Task: estimate the HSE06 result for a pair made of barium incorporated on the hafnium sublattice and tin incorporated on the hafnium sublattice in baddeleyite-type HfO2 (charge-state-specific ground-state geometry) (remark: the supercell may bias an open shell's anisotropy; not checked against measurements).
Answer: slope of defect formation energy vs. (001) biaxial tensile strain, charge state -1, Fermi level at VBM -336 meV/% and formation energy strain slope, uniaxial tension ∥ [100], q = -1, EF − E_VBM = 0 -126 meV/%